Simulation summary

With GGA-PBEsol, we obtain for dilute-limit Ti incorporation in Nb2Mo2C3 (C2/m, #12) a Nb-site substitutional solution enthalpy of Ti of -1.84 eV, an E_sol(Ti_Nb) at the solubility limit of -0.05 eV and a ΔV per Ti-for-Nb substitution of -2.1 Å^3.